Task: estimate the PET-OMat-S (machine-learned potential) result for the Ta-Ag compound TaAg5 [C2/m].
Answer: minimum optical phonon frequency ω_min at the Γ point (imaginary modes negative) 58.31 cm^-1

Task: estimate the PET-OMat-S (machine-learned potential) result for tantalum cobalt nickel silicide (Ta4CoNi3Si4) [Pmm2].
Answer: minimum optical phonon frequency ω_min at the Γ point (imaginary modes negative) 55.26 cm^-1

Q: What does rigid-ion Morse (force field) give for calcium magnesium tin oxide (CaMgSn2O6) [Pmn2_1]?
A: The minimum optical phonon frequency ω_min at the Γ point (imaginary modes negative) is 50.19 cm^-1.

Q: What does LDA give for cadmium zirconium nitride (CdZrN2) [I4_1/amd]?
A: The minimum optical phonon frequency ω_min at the Γ point (imaginary modes negative) is -56.11 cm^-1.

Task: estimate the PBEsol result for rock-salt CdO (uniaxial ε_[001] = +2.25%, ε⊥ = 0).
Answer: minimum optical phonon frequency ω_min at the Γ point (imaginary modes negative) 196.5 cm^-1

Q: What does rVV10 give for the Hf-Fe-In compound Hf3Fe4In [R-3m]?
A: The minimum optical phonon frequency ω_min at the Γ point (imaginary modes negative) is 111.0 cm^-1.

Task: estimate the PET-OMat-S (machine-learned potential) result for Ga3AlBN5 [R3m].
Answer: minimum optical phonon frequency ω_min at the Γ point (imaginary modes negative) 91.31 cm^-1

Q: What does PET-OMat-S (machine-learned potential) give for barium strontium manganese oxide (BaSrMn4O8) [P-31m]?
A: The minimum optical phonon frequency ω_min at the Γ point (imaginary modes negative) is -266.5 cm^-1.

Q: What does SevenNet-0 (machine-learned potential) give for the Co-Cu compound CoCu3 [P4/nmm]?
A: The minimum optical phonon frequency ω_min at the Γ point (imaginary modes negative) is 53.77 cm^-1.

Q: What does PBEsol+D3(BJ) give for the Sr-Ga compound SrGa2 [P6/mmm] (uniaxial ε_[1-100] = +4.5%, ε⊥ = 0)?
A: The minimum optical phonon frequency ω_min at the Γ point (imaginary modes negative) is 70.63 cm^-1.

Task: estimate the PET-OMat-S (machine-learned potential) result for sodium zinc cadmium arsenide (Na2ZnCdAs2) [P-4m2].
Answer: minimum optical phonon frequency ω_min at the Γ point (imaginary modes negative) 42.94 cm^-1

Task: estimate the MACE-MPA-0 (machine-learned potential) result for HfZr2NbS8 [C222].
Answer: minimum optical phonon frequency ω_min at the Γ point (imaginary modes negative) -74.46 cm^-1

Q: What does HSE06+D3(BJ) give for C10H4F3NO2S [P2_1/c] (at 8 GPa)?
A: The minimum optical phonon frequency ω_min at the Γ point (imaginary modes negative) is 32.28 cm^-1.

Task: estimate the PBEsol result for Pr2ZrO2 [I4/mmm].
Answer: minimum optical phonon frequency ω_min at the Γ point (imaginary modes negative) 75.08 cm^-1

Task: estimate the SevenNet-0 (machine-learned potential) result for the Nb-Rh-Fe compound NbRh2Fe [P4/mmm].
Answer: minimum optical phonon frequency ω_min at the Γ point (imaginary modes negative) 115.6 cm^-1

Q: What does EAM (force field) give for the Ti-Co-Ni compound Ti5Co6Ni [Immm] (remark: doubtful: it relaxed to a cell whose proportions differ from the given one's by over 8%)?
A: The minimum optical phonon frequency ω_min at the Γ point (imaginary modes negative) is 94.46 cm^-1.